Computed values

At the harmonic transition-state theory on optB88-vdW//rev-vdW-DF2 level, the reaction CH3OH* → CH2OH* + H* on Mo(110) precovered with 2.9 (CH3)3CN per nm² (1.75 nm² cell) (remark: the same calculation in rev-vdW-DF2 missed its lab check on clean surfaces' barriers) shows a log10 of the forward rate constant in s⁻¹ (200 °C) of 4.0, a log10 of the forward rate constant in s⁻¹ (300 °C) of 5.4, a log10 of the forward rate constant in s⁻¹ (400 °C) of 6.5, a log10 of the backward rate constant in s⁻¹ (300 °C, per site at unit coverages) of -0.2 and a log10 of the reaction probability per collision from the gas (300 °C, if the layer doesn't block it) of -6.6.

At the harmonic transition-state theory on RPBE//rev-vdW-DF2 level, the surface reaction Ir(acac)3(ads) → Ir(acac)2(ads) + acac(ads) on Ir(211) at an initial H coverage of 5.5 nm⁻² (1.82 nm² cell, acac: acetylacetonate) (remark: DFT didn't follow the whole path; may be too fast, as any rise to the separated fragments isn't counted; the reactant is unbound in this method, so this means little) shows a log10 of the forward rate constant in s⁻¹ (200 °C) of -1.0, a log10 of the forward rate constant in s⁻¹ (300 °C) of 1.7 and a log10 of the forward rate constant in s⁻¹ (400 °C) of 3.7.

At the harmonic transition-state theory on RPBE//rev-vdW-DF2 level, the reaction Ru(acac)2(CO)2* → Ru(CH3C(O)CHC(CH2)O)(acac)(CO)2* + H* on Ru(10-15) precovered with 8.9 H per nm² (1.69 nm² cell, acac: acetylacetonate) (remark: may be too fast, as any rise to the separated fragments isn't counted; the reactant is unbound in this method, so this means little) shows a log10 of the forward rate constant in s⁻¹ (200 °C) of -1.6, a log10 of the forward rate constant in s⁻¹ (300 °C) of 0.8 and a log10 of the forward rate constant in s⁻¹ (400 °C) of 2.4.

At the harmonic transition-state theory on optB88-vdW//rev-vdW-DF2 level, the reaction Rh(acac)(cod)* → Rh(cod)* + acac* on Rh(111) precovered with 23.5 B per nm² (1.57 nm² cell, acac: acetylacetonate, cod: 1,5-cyclooctadiene) (remark: the same calculation in rev-vdW-DF2 missed its lab check on clean surfaces' barriers; the surface itself rearranges; an adsorbed state may be short-lived; the layer has a lower arrangement that the search missed; the barrier may be far too high, as the path may not begin at the reactant's lowest pose; the saddle has no imaginary mode on a rigid slab; the search may have missed a lower arrangement of the layer; DFT didn't follow the whole path; the saddle is mainly another motion than the bond's breaking; may be too fast, as any rise to the separated fragments isn't counted) shows a log10 of the forward rate constant in s⁻¹ (200 °C) of 8.1, a log10 of the forward rate constant in s⁻¹ (300 °C) of 8.9 and a log10 of the forward rate constant in s⁻¹ (400 °C) of 9.5.